Calculated properties

crystal, functional, remark, result
gas-phase reaction Si(OiPr)4 + H2O → Si(OH)(OiPr)3 + iPrOH, ωB97M(2)//PBE0-D3(BJ), not checked against measurements; the barrier from the reactants' complex may be much higher, "activation enthalpy at 298 K (one step, from separated reactants) 93.1 kJ/mol"
the gas-phase reaction AlH2(NHMe) → AlH + MeNH2, ωB97M(2)//PBE0-D3(BJ), not checked against measurements; the program warned about an electronic state, activation enthalpy at 298 K (one step) 289.8 kJ/mol
gas-phase reaction Ta(NtBu)(NEtMe)3 → Ta(NtBu)H(NEtMe)2 + MeN=CHMe, ωB97M(2)//PBE0-D3(BJ), not checked against measurements, activation enthalpy at 298 K (one step) 180.7 kJ/mol
gas-phase reaction SiCl3(NiPr2) → SiHCl3 + iPrN=CMe2, ωB97M(2)//PBE0-D3(BJ), not checked against measurements, activation enthalpy at 298 K (one step) 277.8 kJ/mol